DFT results

According to PBE, the (112̄0) HgIn surface (R3̄m, rhombohedral) (slab thickness = 11.1 Å) has a workfunction of 3.83 eV.